Simulation summary

According to r2SCAN on HSE06 geometries, Rh on the Si site in 4H-CSi (4H polytype, charge 0, spin 1/2, on the hexagonal site of Si, about Cs symmetry, nucleus: C with 3 Si at 1.86 to 1.89 Å and 1 Rh at 1.98 Å, 1.98 Å from the atom with the most spin) has a Voronoi spin population of the atom of 0.056 electrons. According to PBEsol on HSE06 geometries, Sr on the Hf site complexed with N on the O site in baddeleyite-type HfO2 (charge +2, spin 1/2, on the O site with 3 Hf at a mean 2.08 Å, about C1 symmetry, nucleus: Hf with 7 O at 2.03 to 2.36 Å, 3.24 Å from the atom with the most spin) has a Voronoi spin population of the atom of 0.013 electrons. At the r2SCAN on HSE06 geometries level, Sr on the Zr site complexed with C on the O site in monoclinic O2Zr in P2_1/c (charge -1, spin 1/2, on the O site with 3 Zr at a mean 2.09 Å, about C1 symmetry, nucleus: O with 3 Zr at 2.04 to 2.16 Å, 2.73 Å from the atom with the most spin) shows a Voronoi spin population of the atom of 0.033 electrons. At the DD-PBE0 on HSE06 geometries level, N on the O site complexed with F on the O site in HfO4Zr in Pc (polar orthorhombic phase, Hf and Zr in alternate (001) planes, charge -1, spin 1/2, on the O site with 1 Hf and 2 Zr at a mean 2.11 Å and the O site with 2 Hf and 2 Zr at a mean 2.19 Å, about C1 symmetry, nucleus: Zr with 6 O at 2.11 to 2.41 Å and 1 F at 2.17 Å, with the most spin) shows a Voronoi spin population of the atom of 0.429 electrons.